HfO2 [Pca21], Ta on Hf's site next to interstitial H, charge -1, spin 1/2, about C1 symmetry; r2SCAN on HSE06 geometries (remark: the electron may be partly the host's own); sum of H atomic spin populations: 0.05 electrons; sum of Hf atomic spin populations: 0.08 electrons; sum of O atomic spin populations: 0.23 electrons; sum of Ta atomic spin populations: 0.65 electrons
HfZrO4 [Pc], W on Hf's site next to interstitial H, polar orthorhombic phase, Hf and Zr in alternate (001) planes, charge +1, spin 1, about C1 symmetry; HSE; sum of H atomic spin populations: 0.02 electrons; sum of Hf atomic spin populations: 0.02 electrons; sum of O atomic spin populations: 0.40 electrons; sum of W atomic spin populations: 1.52 electrons; sum of Zr atomic spin populations: 0.04 electrons